Relaxed structures from a DFT study of the reaction Ga(C2H5)3(g) → Ga(C2H5)2* + C2H5* (dissociative adsorption) at two atoms of one trimer (bare As and bare As) on clean InAs(111)B-2×2

They can include metastable forms and reference structures, such as a clean host or a free molecule. Learned potentials proposed many of the starting structures, and made any amorphous part.

A slab (As48C6GaH33In36), relaxed in r2SCAN+rVV10 with the first 45 atoms held:
124
Lattice="14.8993 0 0 7.4496 12.9031 0 0 0 32.5" pbc="T T F"
H 3.526 0.086 6
H 5.761 1.204 6
H 13.061 3.011 6
H 10.976 4.388 6
H 13.211 5.505 6
H 5.611 7.312 6
H 18.425 8.689 6
H 5.761 9.806 6
H 13.061 11.613 6
As 4.966 0 6.51
As 12.416 4.301 6.51
As 4.966 8.602 6.51
H 12.416 0 7.4
H 1.242 2.151 7.4
H 8.691 2.151 7.4
H 4.966 4.301 7.4
H 8.691 6.452 7.4
H 16.141 6.452 7.4
H 12.416 8.602 7.4
H 8.691 10.753 7.4
H 16.141 10.753 7.4
In 4.966 0 9.15
In 12.416 0 9.15
In 1.242 2.151 9.15
In 8.691 2.151 9.15
In 4.966 4.301 9.15
In 12.416 4.301 9.15
In 8.691 6.452 9.15
In 16.141 6.452 9.15
In 4.966 8.602 9.15
In 12.416 8.602 9.15
In 8.691 10.753 9.15
In 16.141 10.753 9.15
As 0 0 10.028
As 7.45 0 10.028
As 3.725 2.151 10.028
As 11.175 2.151 10.028
As 7.45 4.301 10.028
As 14.899 4.301 10.028
As 3.725 6.452 10.028
As 11.175 6.452 10.028
As 7.45 8.602 10.028
As 14.899 8.602 10.028
As 11.175 10.753 10.028
As 18.624 10.753 10.028
In 14.811 0.005 12.627
In 7.358 4.302 12.628
In 14.811 8.602 12.627
In 7.428 0.003 12.705
In 11.244 2.103 12.659
In 3.789 2.205 12.661
In 14.884 4.301 12.708
In 3.787 6.4 12.661
In 11.244 6.499 12.658
In 7.426 8.601 12.703
In 11.239 10.708 12.657
In 18.688 10.802 12.658
As 2.477 0.004 13.184
As 9.925 4.301 13.179
As 17.376 8.602 13.183
As 9.937 0.003 13.599
As 2.488 4.301 13.622
As 9.937 8.6 13.59
As 13.674 2.148 13.673
As 6.222 2.156 13.672
As 6.22 6.447 13.668
As 13.676 6.456 13.668
As 13.672 10.75 13.659
As 6.223 10.759 13.657
In 2.481 0.009 15.719
In 9.921 4.303 15.713
In 17.381 8.604 15.719
In 2.685 4.302 16.326
In 6.09 6.27 16.347
In 13.567 6.653 16.347
In 10.144 8.606 16.277
In 13.551 10.576 16.335
In 21.003 10.934 16.332
In 17.597 12.901 16.291
In 13.563 1.954 16.356
In 6.094 2.336 16.352
As 1.309 2.034 16.912
As 8.756 2.26 16.891
As 12.297 4.306 16.856
As 8.749 6.348 16.879
As 16.212 6.572 16.905
As 19.736 8.61 16.889
As 16.204 10.65 16.877
As 8.757 10.857 16.865
As 12.284 12.902 16.895
As 4.95 4.303 17.631
As 12.392 8.612 17.604
As 19.848 12.892 17.614
As 11.346 4.323 19.096
As 9.219 11.615 19.144
As 1.759 1.204 19.177
As 9.211 3.059 19.16
As 9.203 5.567 19.152
As 16.673 7.387 19.173
As 18.829 8.636 19.161
As 16.669 9.879 19.153
As 11.372 12.867 19.167
H 14.573 3.432 19.41
H 14.65 5.188 19.376
C 14.64 4.321 20.049
H 12.287 1.482 20.333
H 16.832 4.242 20.263
H 13.171 7.377 20.262
C 15.925 4.28 20.881
H 13.88 1.408 21.064
C 12.811 1.476 21.293
Ga 13.048 4.413 21.253
C 13.316 7.347 21.346
H 15.95 3.403 21.534
H 16.019 5.162 21.522
H 14.393 7.26 21.517
H 13.004 8.323 21.734
H 12.532 0.548 21.802
H 11.473 6.333 21.871
C 12.553 6.188 21.984
C 12.488 2.72 22.115
H 11.42 2.762 22.353
H 13.001 2.681 23.084
H 12.73 6.159 23.065

A slab (As48C6GaH33In36), relaxed in r2SCAN+rVV10 with the first 45 atoms held:
124
Lattice="14.8993 0 0 7.4496 12.9031 0 0 0 32.5" pbc="T T F"
H 3.526 0.086 6
H 5.761 1.204 6
H 13.061 3.011 6
H 10.976 4.388 6
H 13.211 5.505 6
H 5.611 7.312 6
H 18.425 8.689 6
H 5.761 9.806 6
H 13.061 11.613 6
As 4.966 0 6.51
As 12.416 4.301 6.51
As 4.966 8.602 6.51
H 12.416 0 7.4
H 1.242 2.151 7.4
H 8.691 2.151 7.4
H 4.966 4.301 7.4
H 8.691 6.452 7.4
H 16.141 6.452 7.4
H 12.416 8.602 7.4
H 8.691 10.753 7.4
H 16.141 10.753 7.4
In 4.966 0 9.15
In 12.416 0 9.15
In 1.242 2.151 9.15
In 8.691 2.151 9.15
In 4.966 4.301 9.15
In 12.416 4.301 9.15
In 8.691 6.452 9.15
In 16.141 6.452 9.15
In 4.966 8.602 9.15
In 12.416 8.602 9.15
In 8.691 10.753 9.15
In 16.141 10.753 9.15
As 0 0 10.028
As 7.45 0 10.028
As 3.725 2.151 10.028
As 11.175 2.151 10.028
As 7.45 4.301 10.028
As 14.899 4.301 10.028
As 3.725 6.452 10.028
As 11.175 6.452 10.028
As 7.45 8.602 10.028
As 14.899 8.602 10.028
As 11.175 10.753 10.028
As 18.624 10.753 10.028
In 14.81 0 12.628
In 7.357 4.302 12.627
In 14.814 8.6 12.626
In 7.431 0.001 12.705
In 11.245 2.102 12.658
In 3.788 2.204 12.66
In 14.885 4.301 12.708
In 3.788 6.4 12.66
In 11.245 6.501 12.657
In 7.427 8.603 12.706
In 11.242 10.704 12.657
In 18.691 10.802 12.659
As 2.478 0 13.177
As 9.925 4.301 13.17
As 17.379 8.601 13.186
As 9.941 0.002 13.601
As 2.489 4.302 13.62
As 9.939 8.6 13.595
As 13.676 2.146 13.671
As 6.221 2.155 13.665
As 6.22 6.448 13.668
As 13.676 6.456 13.668
As 13.675 10.746 13.659
As 6.222 10.759 13.669
In 9.913 4.303 15.703
In 17.38 8.596 15.721
In 9.938 12.898 15.711
In 10.152 0.001 16.294
In 6.09 2.333 16.343
In 2.685 4.301 16.325
In 6.086 6.27 16.346
In 13.563 6.649 16.349
In 10.149 8.606 16.284
In 13.559 10.564 16.335
In 21.001 10.937 16.349
In 13.57 1.951 16.352
As 12.291 4.3 16.838
As 1.322 2.025 16.897
As 8.747 2.258 16.876
As 8.746 6.349 16.874
As 16.208 6.568 16.91
As 19.733 8.607 16.899
As 16.211 10.65 16.873
As 8.759 10.855 16.872
As 12.294 12.891 16.879
As 12.4 0.001 17.63
As 4.95 4.299 17.628
As 12.397 8.607 17.616
As 9.203 3.05 19.144
As 11.334 4.31 19.072
As 9.197 5.562 19.145
As 9.234 11.62 19.147
As 1.793 1.209 19.163
As 16.654 7.393 19.177
As 18.819 8.629 19.17
As 16.668 9.885 19.15
As 11.394 12.859 19.151
H 14.708 3.336 19.292
H 14.548 5.083 19.36
C 14.648 4.185 19.984
H 16.83 4.373 20.227
H 12.314 6.987 20.499
H 11.985 1.677 20.846
C 15.92 4.276 20.833
H 14.433 1.217 21.236
Ga 13.042 3.989 21.158
H 13.924 6.984 21.194
C 12.861 6.912 21.444
H 16.05 3.39 21.46
H 15.891 5.143 21.5
C 12.512 2.147 21.684
H 12.606 7.802 22.029
C 13.724 1.292 22.066
C 12.543 5.612 22.179
H 13.439 0.271 22.337
H 11.483 5.567 22.448
H 11.796 2.19 22.51
H 14.27 1.711 22.915
H 13.088 5.573 23.131

A slab (As48C6GaH33In36), relaxed in r2SCAN+rVV10 with the first 45 atoms held:
124
Lattice="14.8993 0 0 7.4496 12.9031 0 0 0 32.5" pbc="T T F"
H 3.526 0.086 6
H 5.761 1.204 6
H 13.061 3.011 6
H 10.976 4.388 6
H 13.211 5.505 6
H 5.611 7.312 6
H 18.425 8.689 6
H 5.761 9.806 6
H 13.061 11.613 6
As 4.966 0 6.51
As 12.416 4.301 6.51
As 4.966 8.602 6.51
H 12.416 0 7.4
H 1.242 2.151 7.4
H 8.691 2.151 7.4
H 4.966 4.301 7.4
H 8.691 6.452 7.4
H 16.141 6.452 7.4
H 12.416 8.602 7.4
H 8.691 10.753 7.4
H 16.141 10.753 7.4
In 4.966 0 9.15
In 12.416 0 9.15
In 1.242 2.151 9.15
In 8.691 2.151 9.15
In 4.966 4.301 9.15
In 12.416 4.301 9.15
In 8.691 6.452 9.15
In 16.141 6.452 9.15
In 4.966 8.602 9.15
In 12.416 8.602 9.15
In 8.691 10.753 9.15
In 16.141 10.753 9.15
As 0 0 10.028
As 7.45 0 10.028
As 3.725 2.151 10.028
As 11.175 2.151 10.028
As 7.45 4.301 10.028
As 14.899 4.301 10.028
As 3.725 6.452 10.028
As 11.175 6.452 10.028
As 7.45 8.602 10.028
As 14.899 8.602 10.028
As 11.175 10.753 10.028
As 18.624 10.753 10.028
In 14.812 0 12.629
In 7.358 4.297 12.629
In 14.811 8.605 12.627
In 7.431 0.001 12.709
In 11.24 2.096 12.661
In 3.795 2.198 12.657
In 14.88 4.3 12.704
In 3.788 6.405 12.658
In 11.241 6.502 12.655
In 7.43 8.605 12.704
In 11.243 10.706 12.658
In 18.688 10.805 12.658
As 2.479 0.001 13.185
As 9.927 4.3 13.173
As 17.376 8.605 13.185
As 2.49 4.297 13.595
As 9.94 8.604 13.596
As 17.387 12.901 13.618
As 13.673 2.146 13.667
As 6.222 2.153 13.68
As 6.223 6.448 13.659
As 13.673 6.457 13.659
As 13.673 10.748 13.67
As 6.22 10.757 13.665
In 2.486 0.001 15.721
In 9.938 4.311 15.706
In 17.379 8.608 15.72
In 13.562 1.957 16.345
In 2.693 4.297 16.286
In 6.088 6.271 16.333
In 13.556 6.642 16.334
In 10.146 8.61 16.287
In 13.553 10.567 16.349
In 20.997 10.933 16.343
In 17.599 12.884 16.319
In 6.08 2.337 16.365
As 1.315 2.036 16.899
As 8.753 2.259 16.858
As 12.296 4.304 16.88
As 8.753 6.353 16.865
As 16.207 6.551 16.863
As 19.73 8.602 16.898
As 16.201 10.633 16.913
As 8.749 10.86 16.871
As 12.285 12.894 16.907
As 4.938 4.315 17.62
As 12.397 8.598 17.615
As 19.858 12.901 17.627
As 9.25 3.117 19.084
As 9.226 5.594 19.139
As 16.667 7.307 19.142
As 9.194 11.634 19.149
As 1.77 1.228 19.169
As 11.4 4.345 19.151
As 18.812 8.571 19.168
As 16.642 9.801 19.18
As 11.362 12.858 19.174
H 16.098 12.828 19.677
H 5.98 1.849 19.815
H 10.936 0.701 20.514
H 6.207 3.451 20.488
C 8.848 0.111 20.742
C 6.265 2.385 20.73
H 18.183 11.879 20.785
C 17.786 12.864 21.054
Ga 8.133 1.907 21.215
H 15.712 12.26 21.282
H 4.251 2.292 21.594
C 5.287 2.056 21.862
H 10.534 0.11 22.118
H 5.315 0.996 22.13
H 10.137 2.919 22.463
C 9.06 2.909 22.658
H 8.732 3.953 22.657
H 5.522 2.624 22.765
C 8.786 2.269 24.024
H 9.113 1.226 24.052
H 7.721 2.276 24.269
H 9.305 2.79 24.835

A slab (As48C6GaH33In36), relaxed in r2SCAN+rVV10 with the first 45 atoms held:
124
Lattice="14.8993 0 0 7.4496 12.9031 0 0 0 32.5" pbc="T T F"
H 3.526 0.086 6
H 5.761 1.204 6
H 13.061 3.011 6
H 10.976 4.388 6
H 13.211 5.505 6
H 5.611 7.312 6
H 18.425 8.689 6
H 5.761 9.806 6
H 13.061 11.613 6
As 4.966 0 6.51
As 12.416 4.301 6.51
As 4.966 8.602 6.51
H 12.416 0 7.4
H 1.242 2.151 7.4
H 8.691 2.151 7.4
H 4.966 4.301 7.4
H 8.691 6.452 7.4
H 16.141 6.452 7.4
H 12.416 8.602 7.4
H 8.691 10.753 7.4
H 16.141 10.753 7.4
In 4.966 0 9.15
In 12.416 0 9.15
In 1.242 2.151 9.15
In 8.691 2.151 9.15
In 4.966 4.301 9.15
In 12.416 4.301 9.15
In 8.691 6.452 9.15
In 16.141 6.452 9.15
In 4.966 8.602 9.15
In 12.416 8.602 9.15
In 8.691 10.753 9.15
In 16.141 10.753 9.15
As 0 0 10.028
As 7.45 0 10.028
As 3.725 2.151 10.028
As 11.175 2.151 10.028
As 7.45 4.301 10.028
As 14.899 4.301 10.028
As 3.725 6.452 10.028
As 11.175 6.452 10.028
As 7.45 8.602 10.028
As 14.899 8.602 10.028
As 11.175 10.753 10.028
As 18.624 10.753 10.028
In 3.771 2.2 12.647
In 7.378 4.304 12.63
In 14.82 8.608 12.625
In 22.263 12.894 12.622
In 7.433 0.002 12.703
In 11.224 2.106 12.66
In 14.883 4.306 12.696
In 3.81 6.409 12.662
In 11.218 6.476 12.668
In 7.433 8.594 12.706
In 11.247 10.695 12.659
In 18.677 10.821 12.665
As 17.385 8.606 13.187
As 9.927 12.893 13.176
As 9.923 4.284 13.282
As 9.928 0.017 13.643
As 13.675 2.145 13.628
As 6.202 2.155 13.617
As 17.386 4.311 13.588
As 13.67 6.461 13.638
As 9.94 8.596 13.61
As 6.22 10.749 13.649
As 6.24 6.443 13.692
As 13.679 10.749 13.668
In 17.407 8.612 15.721
In 9.939 12.89 15.708
In 9.897 4.246 15.837
In 13.606 1.949 16.288
In 6.093 2.313 16.274
In 2.723 4.315 16.272
In 13.594 6.662 16.3
In 10.162 8.605 16.304
In 13.571 10.583 16.346
In 21.017 10.925 16.318
In 10.135 0.033 16.358
In 6.136 6.25 16.384
As 12.375 4.299 16.826
As 1.338 2.047 16.866
As 16.233 6.572 16.889
As 19.76 8.597 16.902
As 16.228 10.649 16.9
As 8.764 10.859 16.887
As 12.282 12.897 16.889
As 8.653 2.236 17.018
As 8.802 6.355 16.973
As 12.451 0.007 17.574
As 4.959 4.266 17.602
As 12.429 8.602 17.599
As 1.765 1.257 19.141
As 11.531 4.28 19.095
As 3.92 0.005 19.159
As 8.213 3.272 19.22
H 14.611 4.411 19.181
As 9.326 5.475 19.207
As 16.689 7.364 19.161
As 18.843 8.618 19.17
As 16.684 9.86 19.17
As 9.207 11.665 19.155
H 12.986 6.323 19.542
H 10.45 0.152 19.589
C 12.868 5.37 20.061
C 14.174 4.597 20.168
Ga 10.187 2.518 20.549
C 10.521 0.576 20.593
H 12.696 0.564 20.703
H 14.031 3.63 20.656
H 14.907 5.16 20.75
H 12.431 5.566 21.043
H 9.669 0.172 21.155
C 11.836 0.186 21.262
H 19.4 12.002 21.328
H 10.195 4.604 22.105
C 10.409 3.542 22.245
H 11.903 0.583 22.278
H 11.457 3.467 22.554
H 8.439 3.019 23.027
C 9.491 2.945 23.314
H 9.705 1.886 23.482
H 9.599 3.455 24.276

A slab (As48C6GaH33In36), relaxed in r2SCAN+rVV10 with the first 45 atoms held:
124
Lattice="14.8993 0 0 7.4496 12.9031 0 0 0 32.5" pbc="T T F"
H 3.526 0.086 6
H 5.761 1.204 6
H 13.061 3.011 6
H 10.976 4.388 6
H 13.211 5.505 6
H 5.611 7.312 6
H 18.425 8.689 6
H 5.761 9.806 6
H 13.061 11.613 6
As 4.966 0 6.51
As 12.416 4.301 6.51
As 4.966 8.602 6.51
H 12.416 0 7.4
H 1.242 2.151 7.4
H 8.691 2.151 7.4
H 4.966 4.301 7.4
H 8.691 6.452 7.4
H 16.141 6.452 7.4
H 12.416 8.602 7.4
H 8.691 10.753 7.4
H 16.141 10.753 7.4
In 4.966 0 9.15
In 12.416 0 9.15
In 1.242 2.151 9.15
In 8.691 2.151 9.15
In 4.966 4.301 9.15
In 12.416 4.301 9.15
In 8.691 6.452 9.15
In 16.141 6.452 9.15
In 4.966 8.602 9.15
In 12.416 8.602 9.15
In 8.691 10.753 9.15
In 16.141 10.753 9.15
As 0 0 10.028
As 7.45 0 10.028
As 3.725 2.151 10.028
As 11.175 2.151 10.028
As 7.45 4.301 10.028
As 14.899 4.301 10.028
As 3.725 6.452 10.028
As 11.175 6.452 10.028
As 7.45 8.602 10.028
As 14.899 8.602 10.028
As 11.175 10.753 10.028
As 18.624 10.753 10.028
In 3.771 2.2 12.648
In 7.379 4.304 12.63
In 14.818 8.606 12.626
In 22.263 12.895 12.622
In 7.431 0.002 12.703
In 11.225 2.108 12.66
In 14.883 4.307 12.696
In 3.811 6.409 12.662
In 11.218 6.476 12.669
In 7.433 8.593 12.705
In 11.247 10.694 12.659
In 18.677 10.821 12.665
As 17.385 8.606 13.185
As 9.927 12.894 13.175
As 9.923 4.284 13.284
As 9.928 0.018 13.637
As 13.676 2.146 13.628
As 6.202 2.155 13.617
As 17.386 4.312 13.587
As 13.669 6.46 13.642
As 9.941 8.596 13.611
As 6.221 10.75 13.646
As 6.241 6.443 13.693
As 13.679 10.749 13.668
In 17.407 8.613 15.719
In 9.939 12.892 15.708
In 9.897 4.244 15.84
In 13.605 1.95 16.289
In 6.093 2.312 16.275
In 2.724 4.318 16.271
In 13.591 6.657 16.307
In 10.162 8.607 16.304
In 13.572 10.583 16.347
In 21.017 10.924 16.314
In 10.134 0.035 16.35
In 6.14 6.249 16.385
As 12.369 4.294 16.84
As 1.338 2.05 16.864
As 16.232 6.575 16.89
As 19.762 8.597 16.896
As 16.229 10.652 16.895
As 8.764 10.86 16.886
As 12.282 12.897 16.89
As 8.653 2.235 17.02
As 8.805 6.355 16.975
As 12.449 0.005 17.568
As 4.96 4.267 17.602
As 12.428 8.603 17.6
As 1.765 1.26 19.139
As 11.53 4.27 19.114
H 14.62 4.516 19.091
As 3.919 0.006 19.158
As 8.204 3.279 19.217
As 9.326 5.475 19.211
As 16.695 7.373 19.16
As 18.849 8.625 19.165
As 16.692 9.87 19.166
As 9.204 11.667 19.154
H 10.357 0.226 19.515
H 12.945 6.344 19.563
C 14.204 4.637 20.096
C 12.873 5.373 20.059
C 10.459 0.568 20.548
H 14.103 3.641 20.534
Ga 10.145 2.513 20.595
H 12.637 0.506 20.671
H 14.934 5.192 20.69
H 19.311 11.879 21.048
H 9.598 0.15 21.087
H 12.468 5.531 21.061
C 11.765 0.061 21.157
H 10.236 4.673 22.007
H 11.828 0.29 22.222
C 10.326 3.61 22.248
H 12.501 3.509 22.459
H 9.44 3.371 22.848
C 11.598 3.343 23.052
H 11.639 2.312 23.406
H 11.667 3.991 23.931

A slab (As48C6GaH33In36), relaxed in r2SCAN+rVV10 with the first 45 atoms held:
124
Lattice="14.8993 0 0 7.4496 12.9031 0 0 0 32.5" pbc="T T F"
H 3.526 0.086 6
H 5.761 1.204 6
H 13.061 3.011 6
H 10.976 4.388 6
H 13.211 5.505 6
H 5.611 7.312 6
H 18.425 8.689 6
H 5.761 9.806 6
H 13.061 11.613 6
As 4.966 0 6.51
As 12.416 4.301 6.51
As 4.966 8.602 6.51
H 12.416 0 7.4
H 1.242 2.151 7.4
H 8.691 2.151 7.4
H 4.966 4.301 7.4
H 8.691 6.452 7.4
H 16.141 6.452 7.4
H 12.416 8.602 7.4
H 8.691 10.753 7.4
H 16.141 10.753 7.4
In 4.966 0 9.15
In 12.416 0 9.15
In 1.242 2.151 9.15
In 8.691 2.151 9.15
In 4.966 4.301 9.15
In 12.416 4.301 9.15
In 8.691 6.452 9.15
In 16.141 6.452 9.15
In 4.966 8.602 9.15
In 12.416 8.602 9.15
In 8.691 10.753 9.15
In 16.141 10.753 9.15
As 0 0 10.028
As 7.45 0 10.028
As 3.725 2.151 10.028
As 11.175 2.151 10.028
As 7.45 4.301 10.028
As 14.899 4.301 10.028
As 3.725 6.452 10.028
As 11.175 6.452 10.028
As 7.45 8.602 10.028
As 14.899 8.602 10.028
As 11.175 10.753 10.028
As 18.624 10.753 10.028
In 3.774 2.197 12.647
In 7.377 4.303 12.629
In 14.82 8.609 12.624
In 22.262 12.893 12.622
In 7.438 0.002 12.706
In 11.223 2.102 12.662
In 14.882 4.302 12.696
In 3.81 6.409 12.661
In 11.216 6.475 12.667
In 7.431 8.598 12.707
In 11.248 10.697 12.657
In 18.677 10.826 12.668
As 17.386 8.608 13.181
As 9.926 12.893 13.176
As 9.921 4.282 13.279
As 13.674 2.142 13.633
As 6.204 2.155 13.618
As 2.488 4.308 13.58
As 13.669 6.461 13.63
As 9.941 8.599 13.603
As 9.929 0.018 13.662
As 6.24 6.443 13.687
As 13.68 10.75 13.667
As 6.218 10.753 13.658
In 17.409 8.611 15.715
In 9.938 12.891 15.709
In 9.892 4.242 15.834
In 13.602 1.946 16.296
In 6.095 2.317 16.275
In 2.723 4.308 16.261
In 13.59 6.662 16.29
In 10.16 8.612 16.293
In 13.57 10.582 16.346
In 21.013 10.931 16.331
In 10.13 0.035 16.388
In 6.135 6.25 16.377
As 12.372 4.3 16.814
As 1.336 2.046 16.866
As 16.23 6.562 16.862
As 19.761 8.594 16.894
As 16.226 10.641 16.903
As 8.764 10.861 16.89
As 12.285 12.899 16.882
As 8.648 2.246 17.041
As 8.802 6.364 16.951
As 12.45 0.012 17.602
As 4.955 4.27 17.598
As 12.425 8.6 17.594
As 1.774 1.26 19.141
As 11.53 4.294 19.082
H 14.614 4.417 19.129
As 16.692 7.327 19.138
As 3.93 0.01 19.153
As 8.202 3.328 19.226
As 9.336 5.514 19.191
As 18.842 8.587 19.16
As 16.678 9.818 19.165
As 9.218 11.668 19.156
H 13.002 6.326 19.53
H 10.617 0.153 19.759
C 12.885 5.368 20.041
C 14.187 4.585 20.122
H 8.17 0.243 20.266
Ga 10.17 2.575 20.574
H 14.041 3.609 20.591
C 10.28 0.609 20.691
H 14.928 5.132 20.709
H 12.462 5.556 21.03
C 8.889 0.093 21.078
H 16.354 11.926 21.302
H 11.019 0.349 21.455
H 8.485 0.601 21.958
H 10.237 4.718 22.046
C 10.449 3.66 22.224
H 11.51 3.591 22.491
H 8.515 3.191 23.125
C 9.58 3.127 23.365
H 9.801 2.079 23.582
H 9.736 3.689 24.291
